Computed values

r²SCAN predicts that an O atom (bonded to 1 In, 1 Ga and 1 Zn; to 2 In, 1 Ga and 1 Zn without the defect; 2.23 Å from the defect) at an O vacancy holding one H (charge -1; as H on metal; the missing O was bonded to 1 In and 2 Ga; nearest metals Ga at 1.7 Å, Ga at 1.8 Å, In at 2.5 Å, Ga at 3.4 Å and Zn at 3.4 Å) in amorphous InGaZnO4 generated with a cooling rate of 270 K/ps (remark: such values missed their lab check; a learned potential made the glass; metals trap two of the electrons, and in HSE06 such forms are almost never as stable as charge +1; includes a lasting rearrangement of the glass) has an electric quadrupole coupling constant C_Q of the O-17 nucleus of 5.68 MHz and an electric field gradient asymmetry parameter of 0.52. r²SCAN on r²SCAN+rVV10 geometries predicts that an N atom (in C7H12HfNS; bonded to 2 C and Hf) of the adsorbed product of the step O-Hf(C5H5)(NMe2)2* + H2S → O-Hf(C5H5)(NMe2)(SH)* + HNMe2 (earlier: HfCp(NMe2)3 binds at O-H and loses NMe2 as HNMe2) on α-cristobalite SiO2(101) with 4.9 single silanols per nm² (coverage 0.61 per nm²) (remark: the product may have lower forms) has a N Bader charge (ground state) of -1.31 e, a Bader charge of N with the core hole (hole charge included) of -1.20 e and an adsorbate Bader electron gain in the core-hole state (overstates charge transfer) of 0.11.